DFT results

missing oxygen atom in a low-density amorphous InGaZnO$_4$ network of 5.53 g/cm³
functional: DD-PBE0 + transition-state theory with r²SCAN prefactors
remark: a learned potential made the glass; not checked against measurements
σ(E$_a$) of the defect diffusivity across samples, q = +2, T = 100–400 °C: 0.19 eV